With TASK, we obtain for interstitial O near the interface of amorphous ZrO2 on amorphous Al2O3 (3.2 Å into the amorphous ZrO2 from interface 2, bonded to 2 O at charge +2, bonded to 3 Zr at charge -2) (remark: one site in one model; shallow levels aren't counted; its depth differs with its charge) a lowest-formation-energy charge state with the Fermi level at the valence band edge of amorphous ZrO₂ of 2 e and a stable charge state with the Fermi level at the conduction band minimum of a-ZrO₂ of -2 e.